Computed values

[DFT (PBEsol)] Na2PbSb2 [Ibam]: volume per atom = 32.4 Å³ per atom
[PBEsol+SOC] diiron silicide [P-3m1]: DOS near EF (about ±0.2 eV) = 0.586 states/eV per atom, maximum site-projected spin moment = 2.516 μB, max. abs. orbital moment on a single atom = 0.044 μB
[HSE06 hybrid DFT] Ru5Ag2 [I4/mmm]: heat of formation = 0.29 eV per atom
[r2SCAN meta-GGA] RbCsSbF5 [Amm2], -0.8% biaxial strain in the (100) plane (remark: without LO-TO splitting): highest optical phonon frequency at Γ = 539 cm^-1